- CaCuScTe3 (P21/m), holes: r²SCAN + SOC (remark: The undoped crystal's own electrons and holes change the coefficient by 10 μV/K or more up to 10¹⁸ per cm³ at 300 K, up to 10¹⁹ at 600 K and up to 10²⁰ at 900 K, and the second set's often at heavier doping and lower temperature too. Those values, of which some even have their sign reversed, hang on the gap, and on giving electrons and holes the same relaxation time. r2SCAN usually makes a gap too narrow. HSE06 gives these bands a gap of 0.70 eV) thermoelectric power at 600 K and a carrier density of 1e+18 cm⁻³ 40 uV/K, thermoelectric power at 600 K and a carrier density of 1e+19 cm⁻³ 252 uV/K, thermoelectric power at 600 K and a carrier density of 1e+20 cm⁻³ 168 uV/K, thermoelectric power at 600 K and a carrier density of 1e+21 cm⁻³ 52 uV/K